Computed values

1. Ba2S3 (I4_1md): r²SCAN+U+rVV10 static dielectric constant 12.8
2. strontium aluminate (C2): r²SCAN+rVV10 static dielectric constant 10.1
3. LiNbO3-type FeScO3: r²SCAN+U, with HSE06's ε∞ static dielectric constant 20.3
4. ZnAl2O4 spinel (Fd-3m): r²SCAN0 static dielectric constant 8.2 [lab value: static permittivity = 8.5 (ceramic, at 12.3 GHz)]
5. W3Sb2O12 (P2_1/c): hybrid DFT (HSE06) static dielectric constant 15.1
6. aluminum vanadate (P-1): DFT (r2SCAN) static dielectric constant 8.7
7. geikielite (magnesium titanate): r²SCANh static dielectric constant 17.5 [lab value: static permittivity = 16 (microwave circulator material)]
8. Mn2Te3O8 (C2/c): r²SCAN+U, with HSE06's ε∞ static dielectric constant 16.7
9. rock-salt rubidium fluoride (Fm-3m): r²SCAN0 static dielectric constant 6.0 [lab value: static permittivity = 6.5 (NaCl structure, 300 K)]
10. BiAl(BO3)2 (C2): DFT (r2SCAN) static dielectric constant 6.9
11. LaCu3Se3 (P-31m): hybrid DFT (HSE06) static dielectric constant 14.8
12. calcite-type scandium borate: DFT (r2SCAN) static dielectric constant 13.1
13. Cu2AlBS4 (I-4): HSEsol static dielectric constant 7.8
14. ScMo2O6 (P21/c): hybrid DFT (HSE06) static dielectric constant 28.1
15. Mg2Hg2TeSe3 (C2): HSEsol static dielectric constant 11.4
16. AgZn2InTe4 (I-42m): r²SCAN+rVV10 static dielectric constant 11.2
17. orthorhombic ferric molybdate: r²SCAN+U, with HSE06's ε∞ static dielectric constant 10.3
18. Sc7V9O24 (P1): r²SCAN+U, with HSE06's ε∞ static dielectric constant 14.2
19. Sc3AlO6 (Ia-3): hybrid DFT (HSE06) static dielectric constant 13.3
20. Ca3FeGe2O8 (Pmc2_1): r²SCAN+U, with HSE06's ε∞ static dielectric constant 9.0
21. Na2MgSnS4 (P2/m): r²SCAN+rVV10 static dielectric constant 12.5
22. La2MgTiO6 (P21/c): DFT (r2SCAN) static dielectric constant 31.8 [lab value: static permittivity = 27.6 (complex perovskite, at microwave frequency)]
23. In3VO6 (Ia-3): r²SCAN+U, with PBEsol+U's ε∞ static dielectric constant 11.7
24. cadmium germanium phosphide chalcopyrite: HSEsol static dielectric constant 12.0 [lab value: static permittivity = 12.02 (chalcopyrite)]